DFT results

Compound & Space group & System & Functional & Minimum optical phonon frequency ω$_{min}$ at the Γ point (imaginary modes negative) [cm⁻¹] \\
\hline
Hf$_{2}$WNi & P4/mmm & fixed Ti$_{2}$WNi cell & hybrid DFT (HSE06) & 105.8 \\